Computed values

At the PBE0-D3(BJ) on r2SCAN+rVV10 geometries level, one HF molecule in amorphous fluorinated silicon oxide (SiOF) with 7 at.% fluorine (simulation cell Si36F8O68) (at one cell's limiting aperture, a ring window of 8 Si and 8 O atoms, centered 2.23 Å from the closest atom of the undeformed glass, nearest contact H–O 1.76 Å) (remark: not checked against measurements; the glass is a bond-switching model) shows an activation energy for permeation, from the gas phase to the top of the easiest path through the glass of 0.00 eV and a diffusion barrier (highest point on the lowest-barrier path through the glass, relative to the lowest-energy site) of 0.36 eV.